Simulation summary

Calculations on rhombohedral Co1 Ni4 Si10 (R-3m) with PBEsol yield a density of states N(E) averaged over approximately EF ± 0.4 eV of 0.230 states/eV per atom.